{"compound": "CuAgIn2Se2Te2", "space_group": "P1", "method": "DFT-r2SCAN", "unit-cell edge length a [Å]": 6.142, "unit-cell parameter b [Å]": 6.151, "lattice constant c [Å]": 7.503, "theoretical density [g/cm3]": 5.814, "mean nearest-neighbour distance [Å]": 2.548, "shortest In–neighbor distance in the first coordination shell [Å]": 2.630}